{"compound": "chalcopyrite ZnSnP2", "space_group": "I-42d", "system": "S substituting for P, 1 in 16", "method": "GGA-PBEsol", "substitution energy E_sub [eV]": 0.12}
{"compound": "IrCrVSi", "space_group": "F-43m, no. 216", "method": "LDA", "remark": "doubtful: it includes the strain energy of another functional's geometry", "enthalpy of formation [eV atom⁻¹]": -0.50}
{"compound": "MoW2Nb (110)", "space_group": "Fm-3m, no. 225", "system": "6.7 Å thick film", "method": "HSEsol+SOC", "remark": "doubtful: it includes the strain energy of another functional's geometry", "γ_surf [J m⁻²]": 3.67}
{"compound": "ZnIrLa", "space_group": "Pnma, no. 62", "system": "neutral vacancy on the La sublattice (V_La), periodic cell with 24 atoms", "method": "r²SCAN", "density of states N(E) averaged over approximately EF ± 0.4 eV [states/eV per atom]": 0.439}
{"compound": "Ru4Zr5Sc", "space_group": "P4/mmm, no. 123", "method": "HSE", "calculated band gap Eg [eV]": 0.00}
{"compound": "Cr4Mo2V3 (10-10)", "space_group": "P-3m1, no. 164", "system": "14.4 Å thick film", "method": "HSE", "density of states N(E) averaged over approximately EF ± 0.2 eV [states/eV per atom]": 0.508}
{"compound": "CuLa4Mg", "space_group": "P4/mmm, no. 123", "method": "PET-OMAD-S (machine-learned potential)", "remark": "doubtful: it relaxed to a cell whose proportions differ from the given one's by over 8%", "B0 [GPa]": 33}
{"compound": "TiZrHfS3Se3", "space_group": "R3, no. 146", "method": "PET-OMat-S+D3(BJ) (machine-learned potential)", "enthalpy of formation [eV atom⁻¹]": -1.42}